We ran rev-vdW-DF2//r²SCAN+rVV10 on the reaction 1/2 H2(g) → H(surface) on Si$_{0.5}$Ge$_{0.5}$(100) with the buckled-dimer p(2×2) reconstruction, originally bare, with an adsorbed H density of 13.1 atoms nm⁻² (1.23 nm^2 surface supercell) (remark: r2SCAN+rVV10 missed its lab check on metals; a rebuilt layer, which a real surface needn't reach; one random arrangement of the alloy) and found that its cumulative average reaction energy up to this coverage, starting from zero is -0.33 eV and its average ΔE of reaction over the coverage range from 9.8 per nm² to the present coverage is 0.06 eV.

We ran r²SCAN on C at a vacancy of Pt near Pt on Al's site in Al$_3$Pt$_2$ (space group P$\bar{3}$m1) (on one Al 2d site) and found that its displacement of the C atom from the nearest ideal Pt lattice site is 0.93 Å.